First-principles data

[DFT (r2SCAN)] CaLaRhPd [Amm2]: C44 = 23.4 GPa, C55 = 29.6 GPa, C66 = 25.4 GPa